Compound	Case	Functional	Remark	Initial-state O 1s core-level binding energy shift relative to the pristine crystal for an atom 0.7 Å from the defect center [eV]	Initial-state O 1s core-level binding energy shift relative to the pristine crystal for an atom 2.4 Å from the defect center [eV]	Initial-state O 1s core-level binding-energy shift relative to the perfect crystal, averaged over 2 atoms 2.5 Å from the defect center [eV]	Initial-state O 1s core-level binding energy shift relative to the pristine crystal for an atom 2.8 Å from the defect center [eV]	Initial-state O 1s core-level binding energy shift relative to the pristine crystal for an atom 2.9 Å from the defect center [eV]	Initial-state O 1s BE shift vs. pristine bulk (one atom at 3.0 Å from the defect center, lower-valued of 2 distinct environments there) [eV]
monoclinic hafnium oxide	niobium substituting for hafnium complexed with lanthanum substituting for hafnium, charge 0	r2SCAN meta-GGA	such values missed their lab check	0.44	0.31	-0.29	0.11	0.65	-0.15